{"formula": "low quartz (SiO2)", "case": "(C_{O}–C_{O}) defect complex, charge +1, spin 1/2, about C1 symmetry, nucleus: Si with 3 O at 1.59 to 1.60 Å and 1 C at 1.88 Å, 3.08 Å from the atom with the most spin", "xc": "r²SCAN on HSE06 geometries", "remark": "this charge is never the stable one; the isotropic part lacks core polarization", "²⁹Si isotropic hf coupling (Axx + Ayy + Azz)/3 [MHz]": -88.6, "silicon-29 dipolar hyperfine coupling constant (A∥ − A_iso)/2 [MHz]": -7.75}
{"formula": "ZnInGaO4", "sg": "R3m, rhombohedral", "case": "W_{Zn} center, ordered structure, charge state +4, phonon-carrier scattering neglected, defect concentration 1×10²⁰ cm⁻³, directionally averaged", "xc": "r²SCAN + T-matrix and Boltzmann transport", "remark": "this method missed its lab check on dopants that give free carriers; the defect's scattering is probably a little low; the real, disordered material conducts heat much less well", "lattice thermal conductivity at room temperature with a boundary scattering length of 20 nm [W/m-K]": 3.97, "lattice thermal conductivity at room temperature with a boundary scattering length of 100 nm [W/m-K]": 5.95, "lattice thermal conductivity at room temperature with a boundary scattering length of 1000 nm [W/m-K]": 9.69}